Simulation summary

PtAl (P2$_{1}$3, no. 198), substrate-free layer, 0.98 nm thick, parallel to the (100) plane, 8 atomic layers, both faces Al/Pt-terminated and cut 0.92 Å above the next Al/Pt layer, 300 K, current along the more conductive in-plane <100> axis by RPBE on rescaled r2SCAN geometries (remark: not checked against measurements) => ballistic conductance divided by width (G$_{b}$/W) 5.38 G₀/nm, Sharvin conductance per unit area 0.422 ×10¹⁵ S/m², bulk-normalized ballistic conductance per area 1.82, conductivity relative to bulk at the same constant relaxation time 1.79
step NH$_{3}$* + O* → NH$_{2}$* + OH* on the Si-terminated (112) facet of the tetragonal phase of MoSi$_{2}$ by r2SCAN+rVV10//rev-vdW-DF2 (remark: not checked against measurements) => reaction energy with each species adsorbed separately -0.59 eV
reaction TiBr4* + Si* → TiBr3* + SiBr* on Si-terminated C54-TiSi2(111) precovered with 8.8 Si per nm², 1.36 nm² cell by rev-vdW-DF2 (remark: this method missed its lab check on clean surfaces' barriers) => E$_{act}$ vs. separately adsorbed reactants 0.65 eV, difference in gas-referenced transition-state energy between the covered and clean surfaces (covered − clean) 0.96 eV
otherwise H-covered Si(001)-2×1, with one Sb atom just under the site, reaction SiHCl3(g) → SiHCl2* + Cl* (dissociative adsorption) at the two atoms of one dimer (bare Si and bare Si), 2.36 nm² cell by r2SCAN+rVV10 (remark: not checked against measurements) => adsorption energy of the reactant before it reacts (negative values mean binding) -0.37 eV, reaction energy from separated reactants to product -1.51 eV
one fluorine atom introduced into the amorphous Ti$_{37}$Al$_{27}$C$_{36}$ structure, mean over cells, no tunneling by r2SCAN + harmonic transition-state theory (remark: not checked against measurements; a cell of the glass isn't fully settled; the glass itself settled at a site, which makes this unsure; a site's energy may be too low, if the glass itself settled; a most stable site has a host atom moved to another place, and a lower one may have been missed; for H in metallic glasses such barriers are mostly above the measured ones; a learned potential made the glass; may be off by several orders of magnitude) => base-10 logarithm of the diffusivity in m²/s at 25 °C -33.8, base-10 logarithm of the diffusivity in m²/s at 100 °C -28.3, base-10 logarithm of the diffusivity in m²/s at 400 °C -18.7
stepped 4H-SiC(000$\bar{1}$) surface with bilayer steps, H-terminated except at the reaction site, reaction Cl* + H* → HCl(g) (recombinative desorption) at an atom of a step's edge and the lower terrace's nearest (Si-Cl and C-H), 2.62 nm² cell by rev-vdW-DF2//r2SCAN+rVV10 (remark: r2SCAN+rVV10 missed its lab check on barriers; the saddle may be that of another motion) => activation barrier 4.03 eV, backward barrier from the adsorbed products -0.03 eV, overall kinetic barrier for reaction and desorption (largest cumulative climb between any state and a later one) 4.46 eV
transition state of the gas-phase reaction Hf(MeCp)2(CH3)2 + SiH3OH → Hf(OSiH3)(MeCp)(CH3)2 + MeCpH, singlet path; second reactant: a molecular model of a lone silanol, in its smallest model; surface modeled: silica; MeCpH: 1-methylcyclopentadiene by ωB97X-D3(BJ) => interatomic distance R(H-C) of the incipient bond 1.38 angstrom, Mayer bond index for the forming H-C bond 0.49
PF(a) → F(a) + P(a) dissociation step on the Rh(211) facet by optB88-vdW//rev-vdW-DF2 (remark: not checked against measurements) => reaction energy with each species adsorbed separately -0.05 eV
a-InGaO (In:Ga = 1:5), O atom (neighbours Ga at 1.77 Å (which has 3 O), Ga at 1.79 Å (4 O); 3.15 Å from the defect) at an O vacancy (charge +1; the missing O was bonded to 1 In and 2 Ga; nearest metals Ga at 1.5 Å, Ga at 2.0 Å, In at 2.5 Å, Ga at 3.3 Å and Ga at 3.6 Å) by r2SCAN (remark: not checked against measurements; a learned potential made the glass; this form is never the stable one in HSE06) => ¹⁷O a$_{iso}$ -22.9 MHz, principal ¹⁷O hyperfine coupling constant of smallest magnitude -11.0 MHz, ¹⁷O hyperfine tensor eigenvalue of second-largest magnitude -12.0 MHz, ¹⁷O hyperfine principal value (largest in magnitude) -45.8 MHz
glassy SiO$_{2}$ of low density, one CH4 molecule, at one cell's bottleneck, in a ring of 9 Si and 9 O atoms, centred 2.62 Å from the nearest atom of the undisturbed glass, closest contact H to O 2.24 Å by rev-vdW-DF2 on r2SCAN+rVV10 geometries (remark: not checked against measurements; the glass is a bond-switching model) => activation energy for permeation, from the gas phase to the top of the easiest path through the glass 0.07 eV, E$_{a}$ for diffusion (highest transition state on the easiest route through the glass vs. the most stable site) 0.36 eV
H adatom on the Al-terminated Al$_{3}$Ta(110) surface, 1.4 H atoms/nm², most stable site by rev-vdW-DF2 (remark: this method missed its lab check on pure metals) => hydrogen adsorption energy E$_{ads}$ referenced to gas-phase 1/2 H$_{2}$ (negative values are exothermic) 0.04 eV
gas-phase dissociative ionization e⁻ + TiCpMe3 → TiCpMe2 + CH3⁺ + 2 e⁻ by PBE0-D3(BJ)//ωB97X-D3(BJ) (remark: not checked against measurements) => thermochemical reaction threshold ΔE(0 K) 12.28 eV
reaction ZrCl* + H* → Zr* + HCl* on Si-terminated ZrSi2(021) (axes c < a < b) by harmonic transition-state theory on r2SCAN+rVV10//rev-vdW-DF2 (remark: the same calculation in rev-vdW-DF2 missed its lab check on barriers; probably too high; no saddle, and the path may rise further) => log10(k$_{f}$/s⁻¹) at 200 °C, per site at unit coverages -17.2, log10(k$_{f}$/s⁻¹) at 300 °C, per site at unit coverages -11.8, log10(k$_{f}$/s⁻¹) at 400 °C, per site at unit coverages -7.9
SiO2 on Si(001) under 1.5% biaxial compression, Si atom (bonded to 1 H at 1.70 Å and 4 Si at 2.32 to 2.46 Å; bonded to the added H; 7.9 Å into the Si from the interface) at interstitial H (charge -1; 9.0 Å into the Si from the interface) in a stack by HSE06 ΔSCF (remark: atoms' shifts narrowly missed their lab check; one small model of the interface; the frozen core made Si's shifts 12% too large in test molecules) => E$_{B}$(Si 2p, with defect) − E$_{B}$(Si 2p, same atom without defect) -0.43 eV
aqueous-phase ligand substitution step [Pt(H$_{2}$O)$_{4}$]²⁺ + NH$_{2}$OH ⇄ [Pt(NH$_{2}$OH)(H$_{2}$O)$_{3}$]²⁺ + H$_{2}$O, ligand, in any protonation state: hydroxylamine by PBE0-D3(BJ)/SMD//B3LYP-D4 with 12 explicit outer waters (remark: the same calculation in ωB97M-V/SMD missed its lab check; the method's mean absolute error on like measurements is 2.2 log units) => log₁₀ K$_{bind}$ (25 °C) 13.4
β-Si$_{3}$N$_{4}$(0001) slab terminated by 6.0 NH$_{2}$ and 6.0 NH per square nanometer of surface, C atom (in C4H12NSi; bonded to N and 3 C) of the adsorbed product of the step N-H* + SiH2(NHtBu)2 → N-SiH2(NHtBu)* + tBuNH2, coverage 0.67 per nm² by r2SCAN ΔSCF on r2SCAN+rVV10 geometries (remark: not checked against measurements; the product may have lower forms) => core-level C 1s binding-energy shift (relative to C bonded to N and 3 C in gaseous SiH2(NHtBu)2) -0.87 eV, initial-state part of the C 1s shift (relative to C bonded to N and 3 C in gaseous SiH2(NHtBu)2) -0.16 eV, final-state (screening) part of the C 1s shift (relative to C bonded to N and 3 C in gaseous SiH2(NHtBu)2) -0.71 eV